Calculated properties

Co5Ni3Ag2 (space group Amm2), on the lattice of Co5Ni3Cu2 by PBEsol -> magnetization M 0.99 μB/atom